First-principles data

Within DFT-LDA, an isolated sheet of MoSe<sub>2</sub> is found to have a formation energy of -0.69 eV/atom.
Within DFT (PBEsol), triclinic Pd<sub>2</sub>PtNiSi<sub>4</sub> [P-1] (superlattice period 2 + 2) is found to have a formation energy of -0.61 eV/atom.
Within DFT-LDA, monoclinic TiZrSiGe [Pm] is found to have a formation energy of -0.85 eV/atom.
cubic Ag<sub>2</sub>LiGe [Fm-3m] was studied in LAK (remark: doubtful: it includes the strain energy of another functional's geometry), where its formation energy equals 0.00 eV/atom.
Within SevenNet-l3i5 (machine-learned potential), CdHgSe2 [P3m1] is found to have a formation energy of -0.41 eV/atom.
monoclinic Ga<sub>4</sub>Sb<sub>3</sub>As [Cm] was studied in DFT (PBE), where its formation energy equals -0.17 eV/atom.
Within DFT (PBEsol), trigonal CuNiRh [P3m1] is found to have a formation energy of 0.07 eV/atom.
Within DFT (PBE), orthorhombic WSiGe [Pmmn] (superlattice period 2 + 2) is found to have a formation energy of -0.12 eV/atom.
A sheet of LaLuGeI2 was studied in PBE+D3(BJ), where its formation energy equals -1.34 eV/atom.
tetragonal Sn2Ge2SeSTe2 [No. 99] (m/n superlattice, m = 2, n = 2) was studied in DFT-LDA (remark: doubtful: it includes the strain energy of another functional's geometry), where its formation energy equals -0.24 eV/atom.
Within RPBE, tetragonal Sc<sub>2</sub>CsCAs [P4mm] (remark: doubtful: it includes the strain energy of another functional's geometry) is found to have a formation energy of -0.53 eV/atom.
Within TPSS, monoclinic Sn<sub>4</sub>S<sub>2</sub>SeTe [Pm] (remark: doubtful: it includes the strain energy of another functional's geometry) is found to have a formation energy of -0.43 eV/atom.